When Ga12Al6O2N13As3 [P3] (far pair) is calculated with DFT-LDA (remark: doubtful: it includes the strain energy of another functional's geometry), the E_int of the pair (< 0 for attraction) is -1.929 eV. We ran MACE-MPA-0 (machine-learned potential) on orthorhombic Sc7MoN8 [Fmmm, no. 69] (closely spaced impurity pair) and found that its E_int of the pair (< 0 for attraction) is 0.423 eV. When Sc6Al2PO11 [P1] (middle pair) is calculated with MACE-MPA-0 (machine-learned potential), the E_int of the pair (< 0 for attraction) is -3.487 eV. When triclinic Mg5PbGe6O18 [P1, no. 1] (middle impurity pair) is calculated with OFR2 (remark: doubtful: it includes the strain energy of another functional's geometry), the E_int of the pair (< 0 for attraction) is -1.110 eV. When Li2H2Zn2C2SeO7 [Cm] (far pair) is calculated with r²SCAN, the E_int of the pair (< 0 for attraction) is -0.312 eV. We ran r2SCAN+rVV10 on Sr4Mg2In6Al7Cd [C2] (close pair) (remark: doubtful) and found that its E_int of the pair (< 0 for attraction) is 0.117 eV. When triclinic ordered Cu2ZnSnTe0.5S2.5Se [P1, no. 1] (long dopant–dopant distance) is calculated with WC (remark: doubtful: it includes the strain energy of another functional's geometry), the E_int of the pair (< 0 for attraction) is -0.122 eV. When monoclinic Hf4W2Al5Sn [Cm, no. 8] (closely spaced impurity pair) is calculated with mBEEF (remark: doubtful: it includes the strain energy of another functional's geometry), the E_int of the pair (< 0 for attraction) is 0.210 eV. We ran r2SCAN+rVV10 on trigonal Cu2Ru10Ir15Co9 [P31m, no. 157] (middle impurity pair) (remark: doubtful: it includes the strain energy of another functional's geometry) and found that its E_int of the pair (< 0 for attraction) is 0.007 eV. We ran PET-OMat-S (machine-learned potential) on monoclinic Mg4FePt5Pd4 [Cm, no. 8] (middle impurity pair) and found that its E_int of the pair (< 0 for attraction) is 1.012 eV. We ran MS-B86bl on triclinic Sr2In4O7N [P1, no. 1] (long dopant–dopant distance) (remark: doubtful: it includes the strain energy of another functional's geometry) and found that its E_int of the pair (< 0 for attraction) is 0.015 eV. When orthorhombic TaTi7N4 [Imma, no. 74] (middle impurity pair) is calculated with HSE (remark: doubtful: it includes the strain energy of another functional's geometry), the E_int of the pair (< 0 for attraction) is 0.063 eV.